First-principles data

- tetragonal InGa<sub>4</sub>AsP<sub>4</sub> in #82: DFT-PBE (remark: doubtful: it includes the strain energy of another functional's geometry) mixing enthalpy with respect to I-4 InGa<sub>4</sub>As<sub>5</sub> and I-4 InGa<sub>4</sub>P<sub>5</sub> 1.038 meV/atom